First-principles data

## the reaction HF* → F* + H* on Ru(0001)
harmonic transition-state theory on rev-vdW-DF2 results
remark: this method missed its lab check on barriers
log10 k_fwd (s⁻¹) at 200 °C: 9.7
log10 k_fwd (s⁻¹) at 300 °C: 10.1
log10 k_fwd (s⁻¹) at 400 °C: 10.3
base-10 logarithm of the per-site reverse rate constant in s⁻¹ at 300 °C and unit coverages: 3.9
reactive sticking coefficient at 300 °C (log10): -2.1

## surface reaction CHNH_ads → CNH_ads + H_ads on IrAl(110), Al/Ir termination
harmonic transition-state theory on rev-vdW-DF2 results
remark: this method missed its lab check on barriers
log10 k_fwd (s⁻¹) at 200 °C: 2.7
log10 k_fwd (s⁻¹) at 300 °C: 4.6
log10 k_fwd (s⁻¹) at 400 °C: 5.9
base-10 logarithm of the per-site reverse rate constant in s⁻¹ at 300 °C and unit coverages: -0.6

## the reaction CHC* → CH* + C* on Al-terminated θ-CuAl2(001)
harmonic transition-state theory on optB88-vdW//rev-vdW-DF2 results
remark: the same calculation in rev-vdW-DF2 missed its lab check on barriers; the surface itself rearranges
log10 k_fwd (s⁻¹) at 200 °C: 3.3
log10 k_fwd (s⁻¹) at 300 °C: 5.0
log10 k_fwd (s⁻¹) at 400 °C: 6.2

## the reaction CH3NHCHC* → CH2NHCHC* + H* on Ni(111)
harmonic transition-state theory on r2SCAN+rVV10//rev-vdW-DF2 results
remark: the same calculation in rev-vdW-DF2 missed its lab check on barriers
log10 k_fwd (s⁻¹) at 200 °C: 4.7
log10 k_fwd (s⁻¹) at 300 °C: 6.2
log10 k_fwd (s⁻¹) at 400 °C: 7.3
base-10 logarithm of the per-site reverse rate constant in s⁻¹ at 300 °C and unit coverages: 8.1

## reaction C₂H₅* + O* → C₂H₄* + OH* on the Ir(111) surface
harmonic transition-state theory on rev-vdW-DF2 results
remark: this method missed its lab check on barriers
log10 of the forward rate constant in site⁻¹ s⁻¹ at 200 °C and unit coverages: 1.1
log10 of the forward rate constant in site⁻¹ s⁻¹ at 300 °C and unit coverages: 3.1
log10 of the forward rate constant in site⁻¹ s⁻¹ at 400 °C and unit coverages: 4.4
base-10 logarithm of the per-site reverse rate constant in s⁻¹ at 300 °C and unit coverages: 3.0

## dissociation of adsorbed SiHCl₃ into adsorbed SiCl₃ and H on Rh(211)
harmonic transition-state theory on rev-vdW-DF2 results
remark: this method missed its lab check on barriers; it probably has a faster way to split; further bonds break past the saddle
log10 k_fwd (s⁻¹) at 200 °C: 12.5
log10 k_fwd (s⁻¹) at 300 °C: 12.6
log10 k_fwd (s⁻¹) at 400 °C: 12.6
base-10 logarithm of the per-site reverse rate constant in s⁻¹ at 300 °C and unit coverages: -3.1
reactive sticking coefficient at 300 °C (log10): 0.0

## SiF₂N(CH₃)₂(ads) → SiFN(CH₃)₂(ads) + F(ads) on hexagonal MoSi₂(101̄1) (Si termination)
harmonic transition-state theory on rev-vdW-DF2 results
remark: this method missed its lab check on barriers; the surface itself rearranges; the barrier may be too low, as DFT didn't follow the whole path
log10 k_fwd (s⁻¹) at 200 °C: 4.9
log10 k_fwd (s⁻¹) at 300 °C: 6.3
log10 k_fwd (s⁻¹) at 400 °C: 7.3
base-10 logarithm of the per-site reverse rate constant in s⁻¹ at 300 °C and unit coverages: 6.6

## MoBr₂(ads) → MoBr(ads) + Br(ads) on Si-terminated Mo₃Si(110)
harmonic transition-state theory on RPBE//rev-vdW-DF2 results
log10 k_fwd (s⁻¹) at 200 °C: 10.5
log10 k_fwd (s⁻¹) at 300 °C: 10.9
log10 k_fwd (s⁻¹) at 400 °C: 11.2
base-10 logarithm of the per-site reverse rate constant in s⁻¹ at 300 °C and unit coverages: 10.9

## the reaction Ru(CH3CH(CH2)CH3)F4* → RuF4* + CH3CH(CH2)CH3* on Al-terminated RuAl(100)
harmonic transition-state theory on optB88-vdW//rev-vdW-DF2 results
remark: the same calculation in rev-vdW-DF2 missed its lab check on barriers; only an estimate, as no saddle converged
log10 k_fwd (s⁻¹) at 200 °C: -4.3
log10 k_fwd (s⁻¹) at 300 °C: -1.1
log10 k_fwd (s⁻¹) at 400 °C: 1.2
base-10 logarithm of the per-site reverse rate constant in s⁻¹ at 300 °C and unit coverages: -4.7

## Sc(CH₃CH(CH₂)CH₃)Cl₂* + H* → ScCl₂* + CH₃CH(CH₃)CH₃* on the Al/Sc-terminated Al₃Sc(111) surface
harmonic transition-state theory on rev-vdW-DF2 results
remark: this method missed its lab check on barriers; the saddle is only one stage's, and another may be higher; DFT didn't follow the whole path
log10 of the forward rate constant in site⁻¹ s⁻¹ at 200 °C and unit coverages: 5.3
log10 of the forward rate constant in site⁻¹ s⁻¹ at 300 °C and unit coverages: 6.6
log10 of the forward rate constant in site⁻¹ s⁻¹ at 400 °C and unit coverages: 7.6
base-10 logarithm of the per-site reverse rate constant in s⁻¹ at 300 °C and unit coverages: 6.4

## the reaction SiI2* → SiI* + I* on Ni-terminated δ-Ni2Si(100) (axes b < a < c)
harmonic transition-state theory on r2SCAN+rVV10//rev-vdW-DF2 results
remark: the same calculation in rev-vdW-DF2 missed its lab check on barriers; a bond is so stretched that an adsorbate may be little more than its pieces; the saddle has no imaginary mode on a rigid slab
log10 k_fwd (s⁻¹) at 200 °C: 12.3
log10 k_fwd (s⁻¹) at 300 °C: 12.2
log10 k_fwd (s⁻¹) at 400 °C: 12.2
base-10 logarithm of the per-site reverse rate constant in s⁻¹ at 300 °C and unit coverages: 7.6

## the reaction CH3NH* → CH3* + NH* on Al/Rh-terminated RhAl(110)
harmonic transition-state theory on rev-vdW-DF2 results
remark: this method missed its lab check on barriers
log10 k_fwd (s⁻¹) at 200 °C: -3.3
log10 k_fwd (s⁻¹) at 300 °C: -0.4
log10 k_fwd (s⁻¹) at 400 °C: 1.6
base-10 logarithm of the per-site reverse rate constant in s⁻¹ at 300 °C and unit coverages: -2.9

## dissociation step *SiFN(CH₃)₂ → *N(CH₃)₂ + *SiF on the (111) facet of NiSi terminated by both Ni and Si
harmonic transition-state theory on r2SCAN+rVV10//rev-vdW-DF2 results
remark: the same calculation in rev-vdW-DF2 missed its lab check on barriers; the surface itself rearranges
log10 k_fwd (s⁻¹) at 200 °C: 5.9
log10 k_fwd (s⁻¹) at 300 °C: 7.2
log10 k_fwd (s⁻¹) at 400 °C: 8.1

## the reaction SiClF2* → SiF2* + Cl* on Ru/Si-terminated CsCl-type RuSi(110)
harmonic transition-state theory on r2SCAN+rVV10//rev-vdW-DF2 results
remark: the same calculation in rev-vdW-DF2 missed its lab check on barriers
log10 k_fwd (s⁻¹) at 200 °C: 4.0
log10 k_fwd (s⁻¹) at 300 °C: 5.5
log10 k_fwd (s⁻¹) at 400 °C: 6.6
base-10 logarithm of the per-site reverse rate constant in s⁻¹ at 300 °C and unit coverages: 10.0

## SiClI(a) → SiCl(a) + I(a) step on the C49-TiSi₂(021) slab terminated by Si (bulk cell with a < c < b)
harmonic transition-state theory on rev-vdW-DF2 results
remark: this method missed its lab check on barriers; the saddle is mainly another motion than the bond's breaking
log10 k_fwd (s⁻¹) at 200 °C: 11.0
log10 k_fwd (s⁻¹) at 300 °C: 11.3
log10 k_fwd (s⁻¹) at 400 °C: 11.6
base-10 logarithm of the per-site reverse rate constant in s⁻¹ at 300 °C and unit coverages: 3.7

## surface reaction COOH_ads → CO_ads + OH_ads over Mo(110)
harmonic transition-state theory on optB88-vdW//rev-vdW-DF2 results
remark: the same calculation in rev-vdW-DF2 missed its lab check on barriers
log10 k_fwd (s⁻¹) at 200 °C: 9.9
log10 k_fwd (s⁻¹) at 300 °C: 10.4
log10 k_fwd (s⁻¹) at 400 °C: 10.8
base-10 logarithm of the per-site reverse rate constant in s⁻¹ at 300 °C and unit coverages: -1.5